Calculated properties

- VCu3P2 (space group No. 4): r2SCAN meta-GGA density 6.55 g/cm³, energy above competing phases 59 meV/atom, cohesive energy 4.16 eV/atom, states at Fermi level 0.33 per eV per atom
- Zr2VAl3 (space group No. 194): DFT (PBEsol) density 5.00 g/cm³, states at Fermi level 0.64 per eV per atom
- BaMgVF6 (space group No. 149): r2SCAN+U density 3.86 g/cm³, energy above competing phases 30 meV/atom
- PdTe2 (space group P63mc): r2SCAN meta-GGA density 7.58 g/cm³, energy above competing phases 22 meV/atom, cohesive energy 3.19 eV/atom, states at Fermi level 0.42 per eV per atom; vs experiment: PdTe2 (Cd(OH)2 (C6) type, P-3m1): density 8.3 g/cm³ (single crystal, X-ray density)
- LaMo3N5 (space group P1): r2SCAN meta-GGA density 7.40 g/cm³, energy above competing phases 14 meV/atom, cohesive energy 5.86 eV/atom, states at Fermi level 0.17 per eV per atom
- TcO2 (space group No. 136): r2SCAN meta-GGA density 6.50 g/cm³, energy above competing phases -235 meV/atom, cohesive energy 5.64 eV/atom; vs experiment: TcO2 (P21/c): density 6.9 g/cm³
- EuCo2C2 (space group No. 139): r2SCAN meta-GGA density 8.30 g/cm³, energy above competing phases 62 meV/atom, cohesive energy 5.46 eV/atom, states at Fermi level 0.30 per eV per atom
- ScGa3O6 (space group No. 166): r2SCAN meta-GGA density 5.47 g/cm³, energy above competing phases 82 meV/atom, cohesive energy 5.41 eV/atom
- La3V4O12 (space group No. 139): r2SCAN meta-GGA density 5.96 g/cm³, energy above competing phases 47 meV/atom, cohesive energy 6.56 eV/atom, states at Fermi level 0.09 per eV per atom
- MnZrSe3 (space group No. 62): r2SCAN+rVV10 density 5.50 g/cm³, energy above competing phases 17 meV/atom, cohesive energy 4.81 eV/atom
- Zr2Mn3Si (space group P63/mmc): r2SCAN meta-GGA density 6.39 g/cm³, energy above competing phases 68 meV/atom, cohesive energy 4.69 eV/atom, states at Fermi level 0.62 per eV per atom
- MgMnRhSn (space group I-4m2): r2SCAN meta-GGA density 7.53 g/cm³, cohesive energy 3.77 eV/atom, states at Fermi level 0.241 per eV per atom
- CuNiFeKrS4 (space group P1): r2SCAN+rVV10 density 4.11 g/cm³, energy above competing phases 87 meV/atom, cohesive energy 3.65 eV/atom, states at Fermi level 0.31 per eV per atom
- MnS2 (space group No. 11): vdW-DF3-opt2 density 4.00 g/cm³, energy above competing phases 36 meV/atom, states at Fermi level 0.25 per eV per atom; vs experiment: MnS2 (pyrite, Pa-3): density 3.4816 g/cm³ (301 K, X-ray diffraction)
- MgZrAs2Se6 (space group No. 162): r2SCAN+rVV10 density 5.27 g/cm³, energy above competing phases 168 meV/atom, cohesive energy 3.68 eV/atom
- NdCu3Fe4O12 (space group No. 204): r2SCAN+U density 6.15 g/cm³, energy above competing phases 0 meV/atom